* amorphous InZnO_x (In/Zn = 5/1), In atom (bonded to 5 O; to 7 O without the defect; 2.49 Å from the defect) at an O vacancy with one H 3.4 Å away (charge -1; as H on metal; the missing O was bonded to 3 In and 1 Zn; the metals nearest to the vacant site are In at 1.7 Å, In at 2.0 Å, In at 2.4 Å, In at 2.5 Å and Zn at 3.7 Å): r²SCAN (remark: not checked against measurements; a learned potential made the glass; the structure isn't a minimum in HSE06; it may ionize in a larger cell; metals trap two of the electrons, and in HSE06 such forms are almost never as stable as charge +1; without the cell's charged background, about 0.2 eV higher per unit of positive charge; with the core hole its sign may differ) initial-state In 1s core-level binding energy shift relative to the In average in the defect-free film 0.35 eV, initial-state ΔBE(In 1s) vs. the same atom without the defect 0.10 eV